Calculated properties

r²SCAN+rVV10 with HSE06 band edges run on monoclinic BiIn3S4 (bismuth indium sulfide) [Cc], Ni substituting for Bi finished: E(3+/2+) - E_VBM = 0.16 eV, E_CBM - E(3+/2+) = 1.05 eV, E(2+/+) - E_VBM = 0.35 eV, E_CBM - E(2+/+) = 0.85 eV, E(+/0) - E_VBM = 1.19 eV, E_CBM - E(+/0) = 0.01 eV